crystal & space group & system & lab value & theory & remark & result \\
\hline
Y2AuZn & Fm-3m & (110) surface, 7.5 Å film & - & PET-MAD-S 1.6 (machine-learned potential) & - & surface energy 1.10 J/m2 \\
orthorhombic SrHN(110) surface & Cmcm & film 12.0 angstroms in thickness & - & TM & - & ionization potential 2.89 eV \\
tetragonal W$_{2}$VSi$_{6}$(110) surface & I4/mmm & film 6.7 angstroms in thickness & - & vdW-DF3-opt1 & - & density of states within about 0.2 eV of the Fermi level 0.789 states/eV per atom \\
wurtzite cadmium(II) telluride & - & Co substitutional on Cd ($\mathrm{Co_{Cd}}$), 1 of 18 replaced & CdTe (hexagonal, P63mc): optical gap 1.41 eV (SILAR-grown polycrystalline film, 272 nm thick, grain size about 22 nm) & HSE06 & doubtful: the step to a band edge, which was taken from another method's bands, may not hold here & calculated widest gap near the Fermi level 1.522 eV; calculated gap between filled and empty levels 1.522 eV \\
hexagonal Ru$_{6}$Nb$_{7}$B$_{8}$ & P6/m & Al substitutional on B ($\mathrm{Al_{B}}$) (6-fold site), 1 of 16 replaced & - & r2SCAN & - & density of states within about 0.4 eV of the Fermi level 0.402 states/eV per atom \\
orthorhombic CN & Pnnm & - & - & r2SCAN & - & volume 6.1 Å³/atom \\
ScIr2Ga4 & R-3m & (0001) surface, 6.9 Å film & - & HSE06 & - & density of states within about 0.2 eV of the Fermi level 0.479 states/eV per atom \\
orthorhombic Al$_{5}$Zn$_{2}$Ba(100) surface & Immm & film 4.2 angstroms in thickness & - & r2SCAN & - & mean distance to the nearest neighbour 2.697 Å; distance between the film's outermost nuclei 2.835 Å; shortest distance between two atoms 2.573 Å \\
Sc3RhGa2 & P4/mmm & neutral Sc-on-Ga antisite, 24-atom cell & - & SOGGA & - & density of states within about 0.4 eV of the Fermi level 0.754 states/eV per atom \\
tetragonal Co$_{2}$LaSiP & I4mm & - & - & PBEsol+DMFT & - & largest lasting moment of a d shell in the paramagnet 0.370 μB; largest instantaneous moment of a d shell 1.407 μB \\
rhombohedral Fe-Cl boracite & R3c & - & - & r2SCAN & - & calculated widest gap near the Fermi level 1.395 eV; calculated gap between filled and empty levels 1.199 eV \\
monoclinic SnPdS$_{4}$ & P2/m & nanosheet, thickness 1 layer & - & rVV10 & - & cleavage energy 0.44 J/m2 \\
orthorhombic Sc$_{5}$Si$_{2}$Te & Fmmm & I substitutional on Te ($\mathrm{I_{Te}}$), 1 of 4 replaced & - & MS0 & - & density of states within about 0.4 eV of the Fermi level 1.083 states/eV per atom \\
tetragonal Cu$_{3}$AsTe$_{4}$ & I$\bar{4}$2m & - & - & r2SCAN & - & lattice constant a 5.978 Å; lattice constant c 11.87 Å \\
tetragonal CrNbN(101) surface & P4/nmm & film 5.5 angstroms in thickness & - & PBEsol & - & density of states within about 0.2 eV of the Fermi level 0.814 states/eV per atom \\
γ′-trinickel aluminide & - & Pb substitutional on Ni ($\mathrm{Pb_{Ni}}$), doped with 16.7% lead & - & SCAN+rVV10 & - & density of states within about 0.4 eV of the Fermi level 0.569 states/eV per atom; net spin moment of the cell 0.000 μB; largest spin moment on one atom 0.000 μB \\